clean Al(111) surface, surface Al atom (bonded to 9 Al, and to N of the adsorbate; 0.2 Å above the adsorbate-free surface's top heavy atom; one of 2 alike) beside intact adsorbed NH2, θ = 0.91 nm⁻² / r2SCAN+rVV10 / smallest bonded Al–Al distance: 2.79 angstrom / longest Al–Al bond length: 3.00 angstrom / d(Al–N_ads): 2.00 angstrom